Calculated properties

Crystal  Symmetry  Case  Method  Result
Bi2Pb2O7  Fd-3m, no. 227  -  MACE-MPA-0 (machine-learned potential)  bulk modulus B 101 GPa
Pb2YInSe5  Cmc21  -  MACE-MPA-0 (machine-learned potential)  cell volume per atom 29.8 Å^3/atom
Ba2RuTaO6  P4/mmm, no. 123  +3% isotropic strain within the (001) plane  HSE06  magnetic moment per atom 0.10 μB/atom
LaZr3Si4  Pm, no. 6  -0.75% isotropic strain within the (001) plane  PBE  N(E) within ~0.2 eV of EF 0.456 states/eV per atom; strain energy Es 1.302 meV/atom; ⟨σ∥⟩ (tension positive) -1.416 GPa
Ga8SnGeO16  P-1  -1% biaxial strain in the (010) plane  r2SCAN  average electron effective mass 0.28 m₀
MgZn2O3  Imm2, no. 44  +2% [010] uniaxial strain  rigid-ion Morse (force field)  strain energy Es 1.271 meV/atom; uniaxial stress (+ tensile, − compressive) 1.652 GPa
GaAl3P3As  R3m  -1.2% uniaxial strain along [0001]  GFN1-xTB (tight binding)  strain energy Es 1.185 meV/atom; uniaxial stress (+ tensile, − compressive) -1.445 GPa
TaNbMo2Al12  Pmmm  -3.6% uniaxial strain along [100]  r2SCAN  unit-cell parameter a 3.655 angstrom; cell length b 7.816 angstrom; unit cell dimension c 8.449 angstrom; calculated density 5.432 g/cm³; mean distance to the closest neighbouring atom 2.663 angstrom; shortest Mo nearest-neighbour distance 2.598 angstrom